## tetragonal (P42/nmc) Hf0.5Zr0.5O2:Er with Er at a cation-site fraction of 6.25% and compensating V_O at an O-site fraction of 1.56%, on a (001) polar-phase template at 0% epitaxial strain, in its own energetically favored orientation, one Hf15Zr15Er2O63 quasirandom configuration
HSE06 on r2SCAN+rVV10 geometries results
remark: not checked against measurements; the tetragonal cell is distorted, and is tetragonal only on average; 4f levels left out
ΔE_HOMO relative to the polar Pca2_1 film, aligned at the anions: -0.09 eV
conduction band minimum relative to that of the polar Pca21 film (aligned at the anions): 0.78 eV

## HfO2 in the tetragonal P42/nmc phase with 3.12% anion-site N substitution and compensating vacancies on 1.56% of the O sites, lattice-matched to the (001) plane of the polar phase at 0% biaxial strain, in its own lowest-energy orientation, Hf32O61N2 supercell
HSE06 on r2SCAN+rVV10 geometries results
remark: not checked against measurements; the tetragonal cell is distorted, and is tetragonal only on average
ΔE_HOMO relative to the polar Pca2_1 film, aligned at the anions: 0.27 eV
conduction band minimum relative to that of the polar Pca21 film (aligned at the anions): 0.54 eV

## Sn-substituted HfO2 with the tetragonal P42/nmc structure and an Sn cation fraction of 6.25%, on a (001) polar-phase template at 0% epitaxial strain, in its own energetically favored orientation, one Hf30Sn2O64 quasirandom configuration
HSE06 on r2SCAN+rVV10 geometries results
remark: not checked against measurements; the tetragonal cell is distorted, and is tetragonal only on average
ΔE_HOMO relative to the polar Pca2_1 film, aligned at the anions: -0.08 eV
conduction band minimum relative to that of the polar Pca21 film (aligned at the anions): 0.28 eV

## antipolar Pbca-Hf0.5Zr0.5O2 with 3.12% of the host cations replaced by magnesium and 1.56% of the oxygen sites left vacant to compensate, on a (001) polar-phase template at +1% epitaxial strain, in its own energetically favored orientation, one Zr16Hf15MgO63 quasirandom configuration
HSE06 on r2SCAN+rVV10 geometries results
remark: not checked against measurements
ΔE_HOMO relative to the polar Pca2_1 film, aligned at the anions: -0.11 eV
conduction band minimum relative to that of the polar Pca21 film (aligned at the anions): 0.12 eV

## antipolar Pbca-Hf0.5Zr0.5O2 with 12.5% of the host cations replaced by yttrium and 3.12% of the oxygen sites left vacant to compensate, on a (111) polar-phase template at 0% epitaxial strain, in its own energetically favored orientation, one Hf14Zr14Y4O62 quasirandom configuration
HSE06 on r2SCAN+rVV10 geometries results
remark: not checked against measurements
ΔE_HOMO relative to the polar Pca2_1 film, aligned at the anions: -0.07 eV
conduction band minimum relative to that of the polar Pca21 film (aligned at the anions): -0.05 eV

## Sc-doped polar orthorhombic HfO2 (Pca2₁) with Sc on 6.25% of cation sites and charge-compensating vacancies on 1.56% of O sites, on a (111) polar-phase template at +3% epitaxial strain, in its own energetically favored orientation, one Hf30Sc2O63 quasirandom configuration
HSE06 on r2SCAN+rVV10 geometries results
remark: not checked against measurements
ΔE_HOMO relative to the polar Pca2_1 film, aligned at the anions: 0.00 eV
conduction band minimum relative to that of the polar Pca21 film (aligned at the anions): 0.00 eV

## tetragonal (P42/nmc) Hf0.5Zr0.5O2:Al with Al at a cation-site fraction of 12.5% and compensating V_O at an O-site fraction of 3.12%, on a (001) polar-phase template at 0% epitaxial strain, in its own energetically favored orientation, one Hf14Zr14Al4O62 quasirandom configuration
HSE06 on r2SCAN+rVV10 geometries results
remark: not checked against measurements; a more distorted form of the stress-free polar phase is lower; the tetragonal cell is distorted, and is tetragonal only on average
ΔE_HOMO relative to the polar Pca2_1 film, aligned at the anions: -0.02 eV
conduction band minimum relative to that of the polar Pca21 film (aligned at the anions): 0.53 eV

## tetragonal (P42/nmc) HfO2 with Gd on 12.5% of the cation sites and compensating vacancies on 3.12% of the O sites, clamped to the polar phase's (111) plane at 0% biaxial strain, in its own lowest orientation, one quasi-random Hf28Gd4O62 cell
HSE06 on r2SCAN+rVV10 geometries results
remark: not checked against measurements; the tetragonal cell is distorted, and is tetragonal only on average; 4f levels left out
ΔE_HOMO relative to the polar Pca2_1 film, aligned at the anions: 0.00 eV
conduction band minimum relative to that of the polar Pca21 film (aligned at the anions): 0.62 eV

## antipolar Pbca-Hf0.5Zr0.5O2 with 3.12% of the host cations replaced by barium and 1.56% of the oxygen sites left vacant to compensate, on a (111) polar-phase template at -1% epitaxial strain, in its own energetically favored orientation, one Zr16Hf15BaO63 quasirandom configuration
HSE06 on r2SCAN+rVV10 geometries results
remark: not checked against measurements
ΔE_HOMO relative to the polar Pca2_1 film, aligned at the anions: -0.09 eV
conduction band minimum relative to that of the polar Pca21 film (aligned at the anions): 0.05 eV

## monoclinic P21/c HfO2 with 6.25% cation-site La doping and 1.56% of O sites vacant for charge compensation, on a (001) polar-phase template at 0% epitaxial strain, in its own energetically favored orientation, one Hf30La2O63 quasirandom configuration
HSE06 on r2SCAN+rVV10 geometries results
remark: not checked against measurements
ΔE_HOMO relative to the polar Pca2_1 film, aligned at the anions: -0.03 eV
conduction band minimum relative to that of the polar Pca21 film (aligned at the anions): 0.11 eV

## tetragonal (P42/nmc) HfO2:Y with Y at a cation-site fraction of 6.25% and compensating V_O at an O-site fraction of 1.56%, on a (111) polar-phase template at -1% epitaxial strain, in its own energetically favored orientation, one Hf30Y2O63 quasirandom configuration
HSE06 on r2SCAN+rVV10 geometries results
remark: not checked against measurements; the tetragonal cell is distorted, and is tetragonal only on average
ΔE_HOMO relative to the polar Pca2_1 film, aligned at the anions: -0.09 eV
conduction band minimum relative to that of the polar Pca21 film (aligned at the anions): 1.17 eV

## Sn-doped monoclinic Hf0.5Zr0.5O2 (P21/c) with 6.25% of cation sites substituted, on a (001) polar-phase template at -2% epitaxial strain, in its own energetically favored orientation, one Hf15Zr15Sn2O64 quasirandom configuration
HSE06 on r2SCAN+rVV10 geometries results
remark: not checked against measurements
ΔE_HOMO relative to the polar Pca2_1 film, aligned at the anions: -0.08 eV
conduction band minimum relative to that of the polar Pca21 film (aligned at the anions): -0.23 eV

## monoclinic P21/c ZrO2 with 6.25% cation-site Ga doping and 1.56% of O sites vacant for charge compensation, on a (001) polar-phase template at +3% epitaxial strain, in its own energetically favored orientation, one Zr30Ga2O63 quasirandom configuration
HSE06 on r2SCAN+rVV10 geometries results
remark: not checked against measurements; the polar phase is strongly distorted
ΔE_HOMO relative to the polar Pca2_1 film, aligned at the anions: 0.00 eV
conduction band minimum relative to that of the polar Pca21 film (aligned at the anions): 0.26 eV

## tetragonal (P42/nmc) Hf0.5Zr0.5O2:Lu with Lu at a cation-site fraction of 6.25% and compensating V_O at an O-site fraction of 1.56%, on a (111) polar-phase template at -2% epitaxial strain, in its own energetically favored orientation, one Hf15Zr15Lu2O63 quasirandom configuration
HSE06 on r2SCAN+rVV10 geometries results
remark: not checked against measurements; the tetragonal cell is distorted, and is tetragonal only on average
ΔE_HOMO relative to the polar Pca2_1 film, aligned at the anions: -0.09 eV
conduction band minimum relative to that of the polar Pca21 film (aligned at the anions): 0.80 eV

## polar orthorhombic (Pca21) Hf0.5Zr0.5O2 with uncompensated vacancies on 1.56% of the O sites, clamped to the polar phase's (001) plane at 0% biaxial strain, in its own lowest orientation, one quasi-random Hf16Zr16O63 cell
HSE06 on r2SCAN+rVV10 geometries results
remark: not checked against measurements
ΔE_HOMO relative to the polar Pca2_1 film, aligned at the anions: 0.00 eV
conduction band minimum relative to that of the polar Pca21 film (aligned at the anions): 0.00 eV

## tetragonal (P42/nmc) HfO2:Nd with Nd at a cation-site fraction of 6.25% and compensating V_O at an O-site fraction of 1.56%, on a (001) polar-phase template at 0% epitaxial strain, in its own energetically favored orientation, one Hf30Nd2O63 quasirandom configuration
HSE06 on r2SCAN+rVV10 geometries results
remark: not checked against measurements; the tetragonal cell is distorted, and is tetragonal only on average; 4f levels left out
ΔE_HOMO relative to the polar Pca2_1 film, aligned at the anions: 0.05 eV
conduction band minimum relative to that of the polar Pca21 film (aligned at the anions): 0.74 eV